Calculated properties

Within RPBE on rescaled r2SCAN geometries, (001) cleavage through a layer of substitutional Hf on Mo sites in MoSi2 (space group I4/mmm) (C11b-type structure, Hf coverage 2.44 nm⁻² (1 per 4 in-plane primitive cells), neutral supercell, cut across a 1.33 Å interplanar gap, both faces Si-terminated) (remark: not checked against measurements) is found to have a change in relaxed cleavage energy per hafnium atom (energy of segregation from the crystal to the cleaved surface, negative means embrittlement) of -1.37 eV, a relaxed (W_sep − W_sep,pure)/W_sep,pure of -12.1 % and a relaxed work of separation W_sep (both surfaces combined) of 3.82 J m-2. the reaction Ir(Me-amd)(CO)2* → Ir(Me-amd)(CO)* + CO* on Ir(111) precovered with 7.4 Si per nm² (1.61 nm² cell, Me-amd: N,N'-dimethylacetamidinate) was studied in r2SCAN+rVV10//rev-vdW-DF2 (remark: the same calculation in rev-vdW-DF2 missed its lab check on clean surfaces' barriers; the barrier may be far too high, as the path may not begin at the reactant's lowest pose), where its transition-state level on the energy profile, with the gas-phase reactant as zero equals -1.72 eV. Within r2SCAN+rVV10, a tetragonal P4mm BaTiO3(001) ferroelectric capacitor with Pt(001) electrodes under short-circuit boundary conditions (thickness 17 cation planes, BaO ends, fcc Pt electrodes strained to the ferroelectric, ideal sharp monodomain model, complete Sr replacement of the top interface's outermost cations, P pointing away from the top interface) (remark: not checked against measurements) is found to have an electric field across the film thickness (negative when opposing the polarisation) of 0.8 MV/cm. Within scalar-relativistic CCSD(T), the hafnium–thallium neutral-atom pair in isolation (ΔE = E_pair − ΣE_atom, lowest electronic state identified) (remark: not checked against measurements; lacks spin-orbit coupling, which matters here) is found to have an interaction energy at a separation of 2.2 Å of 1.217 eV, an interaction energy at a separation of 2.4 Å of -0.313 eV and an interaction energy at a separation of 2.6 Å of -1.095 eV. Within DD-PBE0 on HSE06 geometries, In on Sn's site in rutile SnO2 (space group P42/mnm) (charge 0, spin 1/2, about Cs symmetry, nucleus: Sn with 6 O at 1.99 to 2.15 Å, 2.15 Å from the atom with the most spin) (remark: the isotropic part lacks core polarization) is found to have a ¹¹⁹Sn isotropic hyperfine parameter of 114 MHz and an anisotropic ¹¹⁹Sn hyperfine coupling constant b (A∥ = a + 2b) of 4.51 MHz. An O atom (bonded to 1 H at 0.97 Å, 1 Zn at 1.94 Å and 1 In at 2.15 Å; bonded to the added H; 1.8 Å into the amorphous InGaZnO4 from the interface) at Cu on Ga's site with added H (charge -1; 3.7 Å into the amorphous InGaZnO4 from the interface) in a stack of amorphous SiO2 on an amorphous InGaZnO4 substrate (structural model 2) was studied in r2SCAN ΔSCF on HSE06 geometries (remark: atoms' shifts narrowly missed their lab check; one small model of the interface; includes a wider rearrangement of the stack; a lower structure may be missing), where its O 1s core-electron binding energy shift (ΔCEBE), zeroed at the interior average of the amorphous InGaZnO4 film without the defect equals 1.38 eV. gaseous Ir(Me-amd) (name: (N,N'-dimethylacetamidinato)iridium) was studied in CCSD(T)//ωB97X-D3(BJ) (remark: not checked against measurements), where its vertical ionization energy equals 6.20 eV, its adiabatic IP equals 6.11 eV and its vertical electron affinity EA_v equals 0.31 eV. Within HISS, a Si vacancy near the interface of SiO2 on Si(111) (1.5 Å into the Si from interface 2, at a site bonded to 4 Si, Fermi level at the VBM of Si, against Si) (remark: one site in one model; includes a wider rearrangement of the stack; the carrier is trapped on other atoms nearby; not checked against measurements) is found to have an E^f (q = -1) of 5.20 eV. Substitutional Mg on the B site complexed with a H interstitial defect in h-BN (space group P63/mmc) (at the measured lattice, charge +1, C1 but nearly Cs symmetry, local vibrational mode: the only one, mainly a stretch of N-H) was studied in r2SCAN, where its harmonic frequency shift on replacing the defect's hydrogen with deuterium equals -922.1 cm-1, its ratio of harmonic wavenumbers before and after replacing the H atom in the defect with deuterium equals 1.368 and its harmonic ¹⁴N → ¹⁵N isotope shift for an N atom 1.02 Å from the defect H atom equals -7.4 cm-1. Within r2SCAN, a self-supporting film (orientation (001), thickness 2.86 nm) of Ru2Al3 (space group I4/mmm) (20 atomic layers, Al termination top and bottom, bulk-truncated d12(Al–Ru) = 1.26 Å, 300 K, I ∥ [010], site-projected within atomic spheres) is found to have a ballistic conductance projected onto layer 7 from the top (Ru), normalised to the total of 11.8 %, a ballistic conductance projected onto layer 8 from the top (Al), normalised to the total of 0.6 %, a ballistic conductance projected onto layer 9 from the top (Ru), normalised to the total of 12.4 % and a ballistic conductance projected onto layer 10 from the top (Al), normalised to the total of 1.3 %. The band of the Si-N stretch of NH2 bonded to Hf and Si (one mode per cell) at the reacting site after the step N-H* + Hf(NMe2)4 → N-Hf(NMe2)3* + HNMe2 on (0001)-oriented β-Si3N4 with 6.0 NH2 and 6.0 NH surface species per nm² (1.5 nm² supercell) was studied in r2SCAN+rVV10 (remark: not checked against measurements; the product may have lower forms), where its IR intensity per cell with the field normal to the surface equals 48 km/mol. Within r2SCAN on HSE06 geometries, substitutional Ga on the Mg site complexed with substitutional Ti on the Mg site in MgO (charge -1, spin 1, about C2v symmetry, nucleus: Mg with 6 O at 2.10 to 2.15 Å, 2.87 Å from the atom with the most spin, mean of 4 alike) is found to have a magnesium-25 quadrupole coupling constant eQV_zz/h of 3.07 MHz and an integrated spin magnetization in the atom's Voronoi volume of 0.016 electrons. an antiparallel bilayer of CdI2-type ZnCl2 on HfS2 in AbC CbA stacking (sites lettered from the bottom, anions in capitals, strained to a common lattice) was studied in LDA (remark: not checked against measurements), where its E − E(AbC AcB) equals 48.51 meV per unit cell, its interlayer spacing d (between the facing atomic planes) equals 3.494 angstrom and its ΔV (top vacuum − bottom vacuum) equals 127.6 mV. the gas-phase abstraction RhF6 + GeH3 → RhF5 + GeH3F was studied in ωB97X-D3(BJ), where its distance between the Rh and F atoms of the reacting bond in the first reactant equals 1.81 angstrom, its Mayer bond index for the Rh-F bond that reacts in the first reactant equals 0.90 and its Rh Hirshfeld charge (first reactant) equals 1.05 e. Within TASK, an O vacancy complexed with 2 H near the Al2O3/Ga-terminated GaAs(001) heterointerface (0.1 Å into the amorphous Al2O3 from interface 1, the upper cation-terminated (001) face of GaAs against Al2O3) (remark: one site in one model; one charge is only metastable; the passivant doesn't stay bonded at the defect; includes a wider rearrangement of the stack; the same calculation in HSE06 missed its lab check) is found to have a trap energy ET − EV for the +4/+2 transition, with respect to the GaAs valence band of -0.18 eV and a trap energy ET − EV for the +3/+2 transition, with respect to the GaAs valence band of -0.85 eV. Substitutional S on the O site in m-ZrO2 (charge +1, spin 1/2, on the O site with 3 Zr at a mean 2.09 Å, about C1 symmetry, nucleus: Zr with 6 O at 2.06 to 2.27 Å and 1 S at 2.45 Å, 2.45 Å from the atom with the most spin) was studied in DD-PBE0 on HSE06 geometries (remark: this charge is never the stable one), where its integrated spin magnetization in the atom's Voronoi volume equals 0.012 electrons. (100) cleavage through a layer of substitutional F on N sites in TiN (space group Fm-3m) (2.79 F/nm² (1 per 4 in-plane primitive cells), charge-neutral cell, cleaved between planes 2.12 Å apart, Ti and N in the outermost layer of both faces) was studied in PBEsol on rescaled r2SCAN geometries (remark: not checked against measurements), where its change in relaxed cleavage energy per fluorine atom (energy of segregation from the crystal to the cleaved surface, negative means embrittlement) equals -0.95 eV, its relaxed (W_sep − W_sep,pure)/W_sep,pure equals -14.4 % and its relaxed work of separation W_sep (both surfaces combined) equals 2.55 J m-2. A C-on-Si antisite complexed with substitutional Cl on the C site in 4H-SiC (4H polytype, charge 0, spin 1/2, on the hexagonal site of C and the quasi-cubic site of Si, about Cs symmetry, nucleus: Si with 3 C at 1.83 Å, 1 Cl at 2.51 Å and 2 Si at 2.64 to 2.65 Å, with the most spin) was studied in PBEsol on HSE06 geometries (remark: the isotropic part lacks core polarization), where its Fermi-contact hyperfine coupling a for silicon-29 equals -112 MHz and its anisotropic part b of the silicon-29 hyperfine interaction (where A∥ = a + 2b) equals -39.1 MHz. An O atom (neighbours Ga at 1.81 Å (which has 4 O), Zn at 1.88 Å (4 O), In at 2.15 Å (5 O); 3.6 Å from the defect) at an O vacancy (charge 0; the missing O was bonded to 2 In and 1 Ga; nearest metals In at 1.7 Å, Ga at 1.8 Å, In at 2.6 Å, Zn at 3.7 Å and Ga at 3.8 Å) in amorphous 10:1:1 indium-gallium-zinc oxide was studied in r2SCAN (remark: not checked against measurements; a learned potential made the glass; with the core hole its sign may differ), where its initial-state oxygen 1s core-electron binding energy minus its mean value in the film without defects equals 0.08 eV and its O 1s binding energy shift in the initial-state approximation, relative to the same atom without the defect equals -0.36 eV. An O atom (bonded to 3 In and 1 Zn; 3.20 Å from the defect) at an O vacancy holding one H (charge +1; as H on metal; the missing O was bonded to 4 Zn; nearest metals Zn at 1.9 Å, Zn at 1.9 Å, Zn at 1.9 Å, Zn at 2.2 Å and Ga at 3.4 Å) in amorphous 5:1:6 indium-gallium-zinc oxide was studied in HSE06 on r2SCAN geometries (remark: such values missed their lab check; a learned potential made the glass; the sign means little, as η is near 1), where its ¹⁷O C_Q equals -1.96 MHz. Vanadium diffusing by the vacancy mechanism in ScAl (space group Pm-3m) (substitutional on the Sc site, paired with V_Sc) was studied in RPBE on r2SCAN geometries (remark: not checked against measurements), where its solute–vacancy binding energy (positive = attractive) equals 0.16 eV. A V atom (in C4H13N2OV; bonded to 2 N and O, and to O of the surface) of the adsorbed product of the step O-V(NMe2)3* + H2O → O-V(NMe2)2(OH)* + HNMe2 (earlier: V(NMe2)4 binds at O-H and loses NMe2 as HNMe2) on α-cristobalite SiO2 (101) with silanol number αOH = 4.9 nm⁻² (single silanols) (adsorption density 0.61 nm⁻²) was studied in PBEsol ΔSCF on r2SCAN+rVV10 geometries (remark: its lab check passed, but had no case like this; its calibration, in a metal, may not carry over; the product may have lower forms; less sure, as electrons probably drifted into a level that the hole pulls down; about the mean of a spin-split line; less sure for a transition metal in a compound), where its BE(V 2p3/2) relative to E_vac of the surface prior to adsorption (single-line experimental calibration) equals 520.60 eV. Mo-site-doped 2H-MoTe2 (P63/mmc) with an atomic ratio Nb/(Mo + Nb) of 4.17% (5.4×10²⁰ cm⁻³) (bulk layered material, ordered neutral dopants, lattice constants fixed at pristine r2SCAN+rVV10 values, SOC neglected) was studied in HSE06 on r2SCAN+rVV10 geometries (remark: this method missed its lab check; the sampled k-points may miss some valleys), where its hole optical effective mass equals 1.15 m₀ and its intraband plasma frequency equals 0.806 eV. Within r2SCAN+rVV10//rev-vdW-DF2, the elementary step *SiFI3 → *SiFI2 + *I on the Si/Ti-terminated (131) facet of TiSi2 (C54 structure, a < b < c) (remark: not checked against measurements; an adsorbate has partly split; close to its periodic image, so may depend on the cell's size) is found to have a reaction energy with each species adsorbed separately of -1.42 eV.